Calculated properties

* Ti2WSi2, (101) film, about 11 Å thick (on the ordered crystal's own axes), with Zr for the outermost Ti: DFT (r2SCAN) mean density of states in a window of roughly ±0.2 eV centred on E_F 0.449 states/eV per atom